Calculated properties

LDA gives the (100) monoclinic Al6PAs5 surface (space group C2) (6.0 Å film) an E_vac − E_VBM of 5.66 eV.

r2SCAN+D3(BJ) gives a two-dimensional crystal of monoclinic NbWS4 (space group Cm) (1 layer) a calculated band-gap energy of 0.00 eV.

HSE predicts that monoclinic SrCaU2O8 (space group P2/m) (remark: doubtful) has a hole conductivity effective mass (directional harmonic mean) of 2.990 m₀.

HSE12s gives the neutral Te self-interstitial (Te_i) in trigonal tin ditelluride (space group P-3m1) (27-atom cell) (remark: doubtful: the cell, or its vacuum, may be too small for this result) an electronic density of states near the Fermi level (within about 0.4 eV) of 0.437 states/eV per atom.